Calculated properties

## MnVF5·2H2O in Imma
r²SCAN+U results
mean Bader effective charge Q_B of Mn: 1.67 e
mean Bader effective charge Q_B of V: 2.13 e
mean Bader effective charge Q_B of O: -1.26 e
mean Bader effective charge Q_B of H: 0.64 e
mean Bader effective charge Q_B of F: -0.77 e